DFT results

| formula | space group | system | theory | remark | result | experiment |
|---|---|---|---|---|---|---|
| Ra2ScSbO6 | Fm-3m, cubic | - | PET-MAD-S 1.6 (machine-learned potential) | - | modulus of rigidity (Hill average) 89.62 GPa; E_VRH 217.6 GPa; elastic modulus C11 234.4 GPa; elastic modulus C12 73.13 GPa; elastic modulus C44 96.17 GPa; isotropic Poisson ratio (VRH) 0.214 | - |
| AlAsO4 | P21 | - | r2SCAN meta-GGA | - | formation energy per atom -2.15 eV/atom | AlAsO4 (P3121): formation enthalpy = -2.4721 eV/atom (298.15 K) |
| Mg4IrPtSi2 | P-6m2, hexagonal | - | rSCAN | - | D(E) averaged from about 0.4 eV below to about 0.4 eV above EF 0.169 states/eV per atom | - |
| Hf2Pt2InSb | I-42d | - | mBEEF | - | direction-averaged hole mass mh (harmonic mean) 0.437 m_e | - |
| RuSn2 | I4/mcm, tetragonal | beryllium substitutional on tin, 1 in every 16 substituted | r2SCAN+SOC | doubtful: it includes the strain energy of another functional's geometry | energy of substitution 1.17 eV | - |
| KHg2AlS4 | I222 | - | DFT-LDA | - | CBM effective mass 0.27 m_e | - |
| Hf2RuSi2 | C2/m, monoclinic | neutral hafnium-site vacancy (16-fold site), pure-element reservoirs, 30-atom supercell | r2SCAN meta-GGA | - | formation energy E_f 3.86 eV | - |
| YFe2GeP | I4mm | neutral Fe-on-P antisite, 25-atom cell | LAK | doubtful: the cells may be in different spin or electronic states, so their differences needn't come from the stated change | D(E) averaged from about 0.4 eV below to about 0.4 eV above EF 0.577 states/eV per atom | - |
| Cs4Cl3Br | I4/mmm | (100) surface, 10.5 Å film | r2SCAN meta-GGA | - | E_vac − E_VBM 5.83 eV | - |
| 3R-CuAlO2 | - | selenium substitutional on aluminum, 1 in every 7 substituted | optB88-vdW | - | total spin magnetic moment of the cell 0.999 μ_B; max. atomic spin moment ms 0.405 μ_B | - |
| ordered Hf0.5Zr0.5STe | C2/m, monoclinic | two-dimensional crystal, 3-layer slab | DFT-LDA | - | D(E) averaged from about 0.2 eV below to about 0.2 eV above EF 0.148 states/eV per atom | - |
| In2Ga5P2As5 | Imm2, orthorhombic | - | r2SCAN meta-GGA | - | lattice parameter a 4.041 Å; unit-cell parameter b 4.050 Å; lattice parameter c 40.29 Å | - |